Computed values

Crystal; Symmetry; System; Method; Remark; Result
β-silicon nitride; -; germanium-boron pair (GeSi–BSi), charge 0, spin 1/2, about Cs symmetry, nucleus: B with 4 N at 1.58 to 1.69 Å, part of the defect, 1.69 Å from the atom with the most spin; r2SCAN on HSE06 geometries; in a test radical the isotropic part was over 25% off the all-electron value; "¹¹B isotropic HFCC -16.2 MHz; b(¹¹B) (A∥ = a + 2b) 1.50 MHz"
ferroelectric orthorhombic hafnia; -; hydrogen-nitrogen pair (Hᵢ–N(O)), charge -1, spin 1/2, on the O site with 3 Hf at a mean 2.10 Å, about C1 symmetry, nucleus: Hf with 7 O at 2.07 to 2.39 Å, 3.21 Å from the atom with the most spin; DD-PBE0 on HSE06 geometries; "hardly checked against measurements for such a metal; this charge is never the stable one; the electron may be partly the host's own; the orbital term is left out, and may be large; the isotropic part lacks core polarization"; "isotropic hyperfine coupling constant of ¹⁷⁷Hf -6.85 MHz; axial part (A∥ − A_iso)/2 of the ¹⁷⁷Hf hyperfine tensor 5.76 MHz"
amorphous In-Ga-Zn-O (In:Ga:Zn = 3:1:1); -; Zn atom (bonded to 4 O at 1.89 to 2.09 Å), defect-free, quenched sample 6; r2SCAN with semicore states; "such values missed their lab check; a learned potential made the glass"; electric quadrupole interaction constant C_Q(⁶⁷Zn) -25.6 MHz
gaseous ZnO; -; name: zinc monoxide; ωB97M-V//ωB97X-D3(BJ); spin-contaminated; "Zn 4s character of the orbital vacated on vertical ionization 60 %; O 2p character of the orbital vacated on vertical ionization 26 %; share of the vertical-ionization hole orbital not accounted for by the isolated atoms' occupied shells 12 %; RMS radius of the orbital vacated by vertical ionization 1.7 Å"
adsorbate-free (111) surface of CoSi₂ with Si/Co/Si as its top three atomic layers; -; Mo atom (bonded to 5 Cl, and to Si and Co of the surface) of intact adsorbed MoCl5, coverage 0.91 per nm²; r2SCAN ΔSCF on r2SCAN+rVV10 geometries; "not checked against measurements; at best metastable, as a reacted form is lower; about the mean of a spin-split line; less sure for a transition metal in a compound"; "vacuum-referenced Mo 3d5/2 binding-energy shift from Mo bonded to 6 C in gas-phase molybdenum hexacarbonyl (using the adsorbate-free surface's work function) -1.16 eV; initial-state part of the Mo 3d5/2 shift (relative to Mo bonded to 6 C in gaseous hexacarbonylmolybdenum, after adding the adsorbate-free surface's work function) 1.69 eV; final-state (screening) part of the Mo 3d5/2 shift (relative to Mo bonded to 6 C in gaseous hexacarbonylmolybdenum, after adding the adsorbate-free surface's work function) -2.85 eV"
2H-molybdenum disulphide; -; carbon at the molybdenum position (CMo); hybrid DFT (HSE06); -; "ZPL position for electron capture by a center of charge 0 0.89 eV; classical nonradiative multiphonon (NMP) barrier for electron capture in charge state 0 1.97 eV"
Mo₃Al; Pm3̄n, No. 223; vacancy-assisted tantalum migration, on Mo's site, paired with a vacancy of Mo; optB86b-vdW on r2SCAN geometries; "not checked against measurements; an upper bound; activation energies built on it missed their lab check"; "diffusion barrier along [100] 3.56 eV; upper bound on the barrier to 3D long-range migration, Em 3.58 eV; highest saddle-point energy for solute jumps, relative to the most stable solute–vacancy pair 3.37 eV"
Ir(111)-(2×2)-O (θ = 1/4, fcc sites); -; "C atom (in C7H9; bonded to H and 2 C, and to Ir of the surface; one of 2 alike) of the adsorbed product of the step Ru(EtCp)2 → Ru(EtCp)* + EtCp*, coverage 0.98 per nm²"; PBEsol ΔSCF on r2SCAN+rVV10 geometries; "not checked against measurements; the product may have lower forms"; core-level C 1s binding-energy shift (relative to C bonded to H, 2 C and Ru in gaseous Ru(EtCp)2, the lower in binding energy of 2 such, after adding the adsorbate-free surface's work function) -0.35 eV
NbSi₂ (niobium disilicide); P6₂22, No. 180; vacancy-assisted platinum migration, on Si's site, paired with a vacancy of Si; RPBE on r2SCAN geometries; not checked against measurements; solute–vacancy binding energy (positive = attractive) 0.36 eV
(Mg, Si)-codoped w-Al₀.₆₇Sc₀.₃₃N with Mg on 2.08% and Si on 2.08% of cation sites; -; stress-free, one quasi-random Al30Sc16SiMgN48 cell; hybrid DFT (HSE06); -; "static dielectric constant perpendicular to c at fixed strain 9.23; ε∥(0) for E ∥ c at fixed strain 12.76"
interstitial H in the GeO₂/Ge(001) interface region; -; 1.9 Å into the amorphous GeO2 from interface 2, bonded to 1 O at charge +1, bonded to 1 Ge at charge -1; DFT (r2SCAN); "one site in one model; one charge is only metastable; its rebonding leaves an atom further out short of a bond; the same calculation in HSE06 missed its lab check"; defect level (+1/-1) above EV of germanium 0.60 eV
substitutional Ru on the Al sublattice at the NiAl(110)/N-terminated wurtzite AlN(0001̄) coincidence interface; -; substituting on the most compressed Al site, one solute atom per 0.93 nm², matched at 8:11 surface cells, rotated by 12.4°, AlN strained by 3.7% and -2.7%; DFT (r2SCAN); "not checked against measurements; an idealized interface, with no sites tried inside the AlN"; ΔE_seg from a substitutional site in bulk NiAl (negative = attractive) 0.41 eV
reaction Ru(C6H6)(chd)* → Ru(cyclo[CCHCHCHCHCH])(chd)* + H* on Al-terminated RuAl(100) precovered with 1.9 CH3CH(CH2)CH3 per nm²; -; 1.61 nm² cell, chd: 1,3-cyclohexadiene; harmonic transition-state theory on rev-vdW-DF2; "this method missed its lab check on clean surfaces' barriers; the barrier may be too low, as DFT didn't follow the whole path; any barrier to entering the layer is left out; may be too fast, as any rise to the separated fragments isn't counted"; log10 of the reactive sticking probability at 300 °C, assuming no blocking by the layer -2.0
H-terminated Si(100)-(2×1) (one H per dimer atom); -; band of the bend of SiH bonded to three Si (6 modes per cell) at the reacting site after the step Si-H* + Hf(OMe)4 → Si-Hf(OMe)3* + MeOH, 1.2 nm² cell; rev-vdW-DF2; the product may have lower forms; intensity-weighted centroid of the harmonic frequencies 597 cm-1
indium gallium oxide (amorphous, 3 In per 1 Ga); -; "In atom (bonded to 6 O; 3.49 Å from the defect) at interstitial H (charge +1; as a hydroxyl; nearest metals In at 2.5 Å, In at 2.7 Å, In at 2.9 Å, In at 3.2 Å and In at 3.3 Å)"; HSE06 on r2SCAN geometries; "such values missed their lab check, which had only other elements; a learned potential made the glass"; ¹¹⁵In quadrupolar coupling constant C_Q 196 MHz
amorphous Ga-Zn oxide (Ga:Zn = 1:5); -; "O atom (neighbours Ga at 1.84 Å (which has 4 O), Zn at 1.93 Å (4 O), Zn at 1.96 Å (4 O); 3.05 Å from the defect) at an O vacancy holding one H (charge +1; as H on metal; the missing O was bonded to 4 Zn; nearest metals Zn at 1.9 Å, Zn at 2.0 Å, Zn at 2.0 Å, Zn at 2.4 Å and Zn at 3.1 Å)"; LAK on r2SCAN geometries; "such values missed their lab check; a learned potential made the glass"; "¹⁷O C_Q 4.69 MHz; asymmetry parameter η of the electric field gradient tensor 0.10"